DFT results

Within rev-vdW-DF2, RuOF2(ads) → RuF2(ads) + O(ads) on the Ru(0001) surface (remark: this method puts whole depositions too far uphill) is found to have a reaction energy with each species adsorbed separately of -0.57 eV. *H2O → *OH + *H on Mo(110) predosed with oxygen to 10.7 atoms nm⁻² (in-plane cell area 1.12 nm²) was studied in rev-vdW-DF2 (remark: not checked against measurements; the layer rearranges into a lower form than its reference; the layer has a lower arrangement that the search missed), where its reaction energy with each species adsorbed separately equals -1.00 eV.